Q: What does r2SCAN+rVV10 give for a free-standing (101) film of 6 cation layers cut from rutile (P42/mnm) GeO2 (2×1 cell, with 1 NH3 taken up on each face per 46 Å² cell) (remark: not checked against measurements)?
A: The effective coordination number in cation layer 1 (counted from the surface, mean of both faces) is 4.9, the effective coordination number in cation layer 2 (counted from the surface, mean of both faces) is 6.0 and the effective coordination number in cation layer 3 (counted from the surface, mean of both faces) is 6.0.

Task: estimate the r2SCAN+rVV10 result for a free-standing (101) film of 8 cation layers cut from polar orthorhombic (Pca21) HfO2 (polar axis c, with 1 × (3 O replaced by 2 N) on each face per 36 Å² cell, faces named by its polarization as cut) (remark: not checked against measurements; the film left that phase as it relaxed, and what it became depends on the search).
Answer: effective coordination number in cation layer 1 (counted from the polarization's positive face) 4.7, effective coordination number in cation layer 2 (counted from the polarization's positive face) 6.1, effective coordination number in cation layer 3 (counted from the polarization's positive face) 6.3, effective coordination number in cation layer 4 (counted from the polarization's positive face) 5.9, effective coordination number in cation layer 5 (counted from the polarization's positive face) 5.9 and effective coordination number in cation layer 6 (counted from the polarization's positive face) 6.3

Task: estimate the r2SCAN+rVV10 result for a freestanding (211)-oriented antipolar Pbca ZrO2 thin film with a thickness of 5 cation layers (orientation referred to a 10.1 Å × 5.3 Å × 5.1 Å cell, in-plane strain εxx = εyy = -1.5%, uncovered faces) (remark: not checked against measurements).
Answer: effective coordination number in cation layer 1 (counted from the surface, mean of both faces) 5.7, effective coordination number in cation layer 2 (counted from the surface, mean of both faces) 6.8 and effective coordination number in cation layer 3 (counted from the surface, mean of both faces) 6.8

Q: What does r2SCAN+rVV10 give for brookite TiO2(001) (Pbca, free-standing slab, 6 cation layers) (indices based on a 9.2 × 5.4 × 5.1 Å unit cell, F substituted for 2 O per 50 Å² on each face, 2 F per O removed) (remark: not checked against measurements)?
A: The effective coordination number in cation layer 1 (counted from the face with the higher vacuum level) is 4.8, the effective coordination number in cation layer 2 (counted from the face with the higher vacuum level) is 5.7, the effective coordination number in cation layer 3 (counted from the face with the higher vacuum level) is 5.8, the effective coordination number in cation layer 4 (counted from the face with the higher vacuum level) is 5.7, the effective coordination number in cation layer 5 (counted from the face with the higher vacuum level) is 5.6 and the effective coordination number in cation layer 6 (counted from the face with the higher vacuum level) is 4.7.

Task: estimate the r2SCAN+rVV10 result for an m-Hf0.5Zr0.5O2 (-111) slab in vacuum (P21/c, 5 cation layers) (Hf/Zr alternating plane by plane, after adsorption of 1 NH3 per side per 44 Å² cell) (remark: not checked against measurements).
Answer: effective coordination number in cation layer 1 (counted from the surface, mean of both faces) 6.15, effective coordination number in cation layer 2 (counted from the surface, mean of both faces) 6.8 and effective coordination number in cation layer 3 (counted from the surface, mean of both faces) 6.8

Q: What does r2SCAN+rVV10 give for an unsupported (100) nanosheet of 8 cation layers taken from cubic rock-salt MgO (Fm-3m) (2 adsorbed HF per face in a 2×2 cell (35 Å²)) (remark: not checked against measurements)?
A: The effective coordination number in cation layer 1 (counted from the surface, mean of both faces) is 5.2, the effective coordination number in cation layer 2 (counted from the surface, mean of both faces) is 6.0, the effective coordination number in cation layer 3 (counted from the surface, mean of both faces) is 6.0 and the effective coordination number in cation layer 4 (counted from the surface, mean of both faces) is 6.0.

Task: estimate the r2SCAN+rVV10 result for a (100) slab in vacuum with 2 cation layers cleaved from bulk θ-Al2O3 (space group C2/m) (hkl relative to a 11.8 Å × 2.9 Å × 5.6 Å cell, unpassivated) (remark: not checked against measurements).
Answer: effective coordination number in cation layer 1 (counted from the surface, mean of both faces) 4.5